DFT results

* tungsten solute at the Σ3[1-10](111) symmetrical tilt grain boundary in body-centered cubic molybdenum, area per solute atom of 0.69 nm²: DFT-r2SCAN (remark: this method missed its lab check) E_seg at the most favorable segregation site, relative to a substitutional site in bulk Mo (negative if bound) 0.00 eV